First-principles data

## (2×1)-reconstructed Si(100) carrying one Br on every dimer atom, etch step (*Si)2SiBr2 + Br(g) → (*Si)SiBr3 + *Si• (Br• breaking the Si-Si back bond; once the site has reacted with 1 Br2), 1.18 nm² cell
r2SCAN+rVV10 results
remark: includes the strain of a crowded layer; one ligand starts as a bridge to another atom; other bonds change too; the saddle covers only part of the step
Si-Br separation at the saddle point (bond formed in the reaction): 2.78 Å
Si-Si interatomic distance at the saddle point, a bond the reaction breaks: 2.37 Å
minimum possible magnitude of the TS imaginary frequency: 172 cm⁻¹